Calculated properties

SrBi₆O₄(PO₄)₄ in P1̄, triclinic, vacancy on the O sublattice, 2i site at (0.32, 0.91, 0.9), under the growth conditions most favorable for the defect by r2SCAN with HSE06 band edges (remark: further charges may be stable) → formation energy in the +2 charge state with the Fermi level at the valence band maximum -3.87 eV, formation energy in the +1 charge state with the Fermi level at the valence band maximum -1.13 eV, formation energy in the 0 charge state with the Fermi level at the valence band maximum 1.44 eV
Cu₂CdSnTeSe₃ in Cm, monoclinic, Li substitutional on Cd, at the defect's most favorable μ limit by r2SCAN+rVV10 with HSE06 band edges (remark: further charges may be stable) → formation energy in the -1 charge state with the Fermi level at the valence band maximum 0.58 eV
alpha-ZrI2 in P21/m, O on I's site, site 2e at 0.95 0.25 0.65, in the growth that favours it most by r2SCAN+rVV10 with HSE06 band edges (remark: further charges may be stable) → formation energy in the +1 charge state with the Fermi level at the valence band maximum 0.84 eV, formation energy in the 0 charge state with the Fermi level at the valence band maximum 1.34 eV
3R beta-CuSCN in R3m, rhombohedral, O substitutional on N, μ_i fixed by the host's decomposition phases by r2SCAN with HSE06 band edges → formation energy in the +1 charge state with the Fermi level at the valence band maximum 0.78 eV, formation energy in the 0 charge state with the Fermi level at the valence band maximum 1.44 eV, formation energy in the -1 charge state with the Fermi level at the valence band maximum 2.83 eV
SrMg₃SiN₄ in I4₁/a, tetragonal, Al substitutional on Mg, Wyckoff position 16f (0.02, 0.41, 0.56), at the chemical potential limit most favorable to the defect by r2SCAN with HSE06 band edges → formation energy in the +1 charge state with the Fermi level at the valence band maximum -1.94 eV
monoclinic Li₃BN₂, vacancy on the Li sublattice, Wyckoff 4e, fractional coordinates (0.25, 0.51, 0.12), defect formation energy minimized over allowed chemical potentials by r2SCAN with HSE06 band edges (remark: further charges may be stable) → formation energy in the 0 charge state with the Fermi level at the valence band maximum 2.27 eV, formation energy in the -1 charge state with the Fermi level at the valence band maximum 3.18 eV
Ba3SnP3 in P21/c, Ge on P's site, site 4e at 0.34 0.03 0.08, in the growth that favours it most by r2SCAN+rVV10 with HSE06 band edges (remark: further charges may be stable) → formation energy in the -1 charge state with the Fermi level at the valence band maximum 1.59 eV
Mg2GeO4 in Pnma, Ge vacancy, in the growth that favours it most by r2SCAN with HSE06 band edges (remark: further charges may be stable) → formation energy in the -4 charge state with the Fermi level at the valence band maximum 20.36 eV
SrCa₃Ge₂ in Pmc2₁, orthorhombic, N substitutional on Ge, Wyckoff position 2b at (0.5, 0.15, 0.28), most favourable chemical potential limit for the defect by r2SCAN with HSE06 band edges → formation energy in the +1 charge state with the Fermi level at the valence band maximum 0.98 eV, formation energy in the 0 charge state with the Fermi level at the valence band maximum 1.44 eV, formation energy in the -1 charge state with the Fermi level at the valence band maximum 2.44 eV
TeSe2 in R-3m, Dy on Te's site, in the growth that favours it most by r2SCAN+rVV10 with HSE06 band edges → formation energy in the +1 charge state with the Fermi level at the valence band maximum 1.04 eV, formation energy in the 0 charge state with the Fermi level at the valence band maximum 0.80 eV, formation energy in the -1 charge state with the Fermi level at the valence band maximum 0.80 eV
Ca₆HfO₈ in Fm3̄m, cubic, La substitutional on Ca, at the defect's most favorable μ limit by r2SCAN with HSE06 band edges (remark: further charges may be stable) → formation energy in the +1 charge state with the Fermi level at the valence band maximum -3.74 eV, formation energy in the -1 charge state with the Fermi level at the valence band maximum 7.27 eV
Sr2Zn2O2SeS in P3m1, S vacancy, in the growth that favours it most by r2SCAN with HSE06 band edges → formation energy in the +2 charge state with the Fermi level at the valence band maximum -1.23 eV, formation energy in the +1 charge state with the Fermi level at the valence band maximum 0.47 eV, formation energy in the 0 charge state with the Fermi level at the valence band maximum 1.82 eV, formation energy in the -1 charge state with the Fermi level at the valence band maximum 4.60 eV, formation energy in the -2 charge state with the Fermi level at the valence band maximum 7.61 eV